Q: What does r2SCAN+D3(BJ) give for MgSnO2 in #11 (+2.4% shear strain between [001] and [010])?
A: The energy relative to the unstrained cell is 1.779 meV/atom and the shear stress is 1.524 GPa.

Q: What does MACE-MPA-0 (machine-learned potential) give for Ni3Cu3Sn2 in #38 (-2.4% biaxial strain in the (100) plane)?
A: The energy relative to the unstrained cell is 11.39 meV/atom and the mean in-plane stress, positive in tension is -5.902 GPa.

Task: estimate the r2SCAN+D3(BJ) result for Sn2S3Se in Cm (+0.75% biaxial strain in the (100) plane).
Answer: energy relative to the unstrained cell 1.256 meV/atom and mean in-plane stress, positive in tension 1.111 GPa

Q: What does SevenNet-l3i5 (machine-learned potential) give for HfZrNbN3 in #107 (+0.8% biaxial strain in the (001) plane)?
A: The energy relative to the unstrained cell is 2.370 meV/atom and the mean in-plane stress, positive in tension is 3.998 GPa.

Task: estimate the MACE-MPA-0 (machine-learned potential) result for Cd2Zn4S3Te3 in #8 (+3% biaxial strain in the (001) plane, other dimensions held).
Answer: energy relative to the unstrained cell 14.16 meV/atom and mean in-plane stress, positive in tension 2.653 GPa

Q: What does PET-OMat-S (machine-learned potential) give for MgMnOSe in #6 (+1% biaxial strain in the (010) plane)?
A: The energy relative to the unstrained cell is 1.391 meV/atom and the mean in-plane stress, positive in tension is 1.389 GPa.

Task: estimate the DFT-r2SCAN result for Ga2AlAs2Sb in #156 (+1.5% uniaxial strain along [11-20]).
Answer: energy relative to the unstrained cell 1.824 meV/atom and uniaxial stress, positive in tension 1.555 GPa

Task: estimate the GFN1-xTB (tight binding) result for GeSi4C7 in #174 (+1.5% shear strain between [11-20] and [1-100]).
Answer: energy relative to the unstrained cell 1.249 meV/atom and shear stress 1.801 GPa